DFT results

amorphous Zr0.37La0.31Al0.25Nb0.07O1.755 was studied in r2SCAN+rVV10 (remark: a learned potential made the glass; this method failed its lab check; its conductivities tend to be low), where its thermal conductivity at 300 K from Allen-Feldman theory equals 0.837 W/m·K and its 300 K thermal diffusivity equals 0.362 mm²/s. Within r2SCAN+rVV10, amorphous Ti0.38Zr0.33Nb0.29O2.145 (remark: a learned potential made the glass; this method failed its lab check; its conductivities tend to be low) is found to have a thermal conductivity at 300 K from Allen-Feldman theory of 1.02 W/m·K and a 300 K thermal diffusivity of 0.410 mm²/s. amorphous Ti0.83Bi0.17O1.915 was studied in r2SCAN+rVV10 (remark: a learned potential made the glass; this method failed its lab check; its conductivities tend to be low), where its thermal conductivity at 300 K from Allen-Feldman theory equals 1.04 W/m·K and its 300 K thermal diffusivity equals 0.404 mm²/s. Within r2SCAN+rVV10, amorphous Zn0.72Ge0.28O1.28 (remark: a learned potential made the glass; this method failed its lab check; its conductivities tend to be low) is found to have a thermal conductivity at 300 K from Allen-Feldman theory of 0.695 W/m·K and a 300 K thermal diffusivity of 0.273 mm²/s. amorphous Si66C34 at 2.531 g/cm³ was studied in r2SCAN+rVV10 (remark: a learned potential made the glass; this method failed its lab check; its conductivities tend to be low), where its thermal conductivity at 300 K from Allen-Feldman theory equals 0.882 W/m·K and its 300 K thermal diffusivity equals 0.465 mm²/s. Within r2SCAN+rVV10, amorphous In0.68Sn0.26W0.06O1.72 (remark: a learned potential made the glass; this method failed its lab check; its conductivities tend to be low) is found to have a thermal conductivity at 300 K from Allen-Feldman theory of 0.763 W/m·K and a 300 K thermal diffusivity of 0.311 mm²/s. amorphous Zn54Ge26W20 oxide was studied in r2SCAN+rVV10 (remark: a learned potential made the glass; this method failed its lab check; its conductivities tend to be low), where its thermal conductivity at 300 K from Allen-Feldman theory equals 0.580 W/m·K and its 300 K thermal diffusivity equals 0.248 mm²/s. Within r2SCAN+rVV10, amorphous Ge36P11Se53 (remark: a learned potential made the glass; this method failed its lab check; its conductivities tend to be low) is found to have a thermal conductivity at 300 K from Allen-Feldman theory of 0.170 W/m·K and a 300 K thermal diffusivity of 0.122 mm²/s. Within r2SCAN+rVV10, an amorphous solid of 31.2% In2O3, 31.2% Ga2O3, 37.5% ZnO by moles (remark: a learned potential made the glass; this method failed its lab check; its conductivities tend to be low) is found to have a thermal conductivity at 300 K from Allen-Feldman theory of 0.775 W/m·K and a 300 K thermal diffusivity of 0.303 mm²/s. Within r2SCAN+rVV10, amorphous As26Sb40Se34 (remark: a learned potential made the glass; this method failed its lab check; its conductivities tend to be low) is found to have a thermal conductivity at 300 K from Allen-Feldman theory of 0.180 W/m·K and a 300 K thermal diffusivity of 0.130 mm²/s. Within r2SCAN+rVV10, amorphous Nb70Si22Ta8 oxide (remark: a learned potential made the glass; the cells have voids; this method failed its lab check; its conductivities tend to be low) is found to have a thermal conductivity at 300 K from Allen-Feldman theory of 0.738 W/m·K and a 300 K thermal diffusivity of 0.369 mm²/s. Within r2SCAN+rVV10, amorphous Si0.77Y0.18Ca0.05OxNy (N/(N+O) = 0.43) (remark: a learned potential made the glass; this method failed its lab check; its conductivities tend to be low) is found to have a thermal conductivity at 300 K from Allen-Feldman theory of 0.875 W/m·K and a 300 K thermal diffusivity of 0.443 mm²/s. amorphous Al0.64Sr0.22Hf0.07Si0.07O1.46 was studied in r2SCAN+rVV10 (remark: a learned potential made the glass; this method failed its lab check; its conductivities tend to be low), where its thermal conductivity at 300 K from Allen-Feldman theory equals 0.877 W/m·K and its 300 K thermal diffusivity equals 0.402 mm²/s. amorphous Ge16Se72Sn12 was studied in r2SCAN+rVV10 (remark: a learned potential made the glass; this method failed its lab check; its conductivities tend to be low), where its thermal conductivity at 300 K from Allen-Feldman theory equals 0.135 W/m·K and its 300 K thermal diffusivity equals 0.107 mm²/s. Within r2SCAN+rVV10, amorphous Al0.73Zr0.27O1.635 (remark: a learned potential made the glass; this method failed its lab check; its conductivities tend to be low) is found to have a thermal conductivity at 300 K from Allen-Feldman theory of 1.26 W/m·K and a 300 K thermal diffusivity of 0.499 mm²/s. amorphous Hf0.75Sr0.25O1.75 was studied in r2SCAN+rVV10 (remark: a learned potential made the glass; this method failed its lab check; its conductivities tend to be low), where its thermal conductivity at 300 K from Allen-Feldman theory equals 0.747 W/m·K and its 300 K thermal diffusivity equals 0.315 mm²/s.